Simulation summary

Within r²SCAN+D3(BJ), the (001) surface of aragonite CaCO3 (space group No. 62) (slab thickness = 15.9 Å) is found to have an EA of 0.47 eV.
Within r²SCAN+SOC, Ir substituting for Ru in RuNiCu (space group P3m1) (1 in 9) (remark: doubtful: it includes the strain energy of another functional's geometry) is found to have an energy of substitution of -0.47 eV.
Within rMS-RPBEl, the (010) surface of monoclinic Hg3S2Se (space group No. 9) (slab thickness = 6.3 Å) is found to have an ionisation energy of 5.36 eV.
Within PBEsol, Zr substituting for Hf (next to 12 Al, 1 Hf and 3 Ti) in Hf3TiAl8 (space group R3m) (1 in 12) is found to have an energy of substitution of -0.28 eV.
monoclinic zinc tungsten oxide (Zn2WO4) (space group No. 15) was studied in HSE06, where its average volume per atom equals 13.6 Å³/atom.
Within HSE06, the (100) surface of tetragonal RbNa2SbO4 (space group No. 121) (slab thickness = 5.9 Å) is found to have a theoretical VBM–CBM gap of 4.33 eV.
Within r²SCAN+rVV10, neutral antisite Sn on the Mn sublattice in tetragonal intermetallic MnCo2Sn (space group No. 123) (32 atoms per supercell) is found to have a mean density of states in a window of roughly ±0.4 eV centred on EF of 0.551 states/eV per atom, a spin polarization near the Fermi level of -1.99 %, a total spin moment per cell of 38.28 μ_B and a max. atomic spin moment ms of 3.516 μ_B.
Within r²SCAN+SOC, monoclinic hafnium palladium nickel silicide (Hf2PdNiSi4) (space group No. 6) is found to have a mean density of states in a window of roughly ±0.4 eV centred on EF of 0.447 states/eV per atom.
monoclinic Mg2Cd4Se2S3Te (space group No. 8) was studied in PBEsol+D3(BJ) (remark: doubtful: it includes the strain energy of another functional's geometry), where its mixing enthalpy with respect to Cm Mg2Cd4Se5Te and Cm Mg2Cd4S5Te equals -2.792 meV/atom.
tetragonal intermetallic PtNi4 (space group No. 87) was studied in HSE06, where its theoretical VBM–CBM gap equals 0.00 eV.
Within SOGGA11, orthorhombic intermetallic TaVCo (space group No. 46) is found to have an average volume per atom of 14.7 Å³/atom.
Experiment gives AgBr (Fm-3m) a band gap of 2.7 eV (indirect). rock-salt AgBr (space group No. 225) was studied in AM05, where its theoretical largest eigenvalue gap in the neighborhood of the Fermi level equals 0.606 eV and its theoretical HOMO-LUMO energy gap ΔEHL equals 0.606 eV.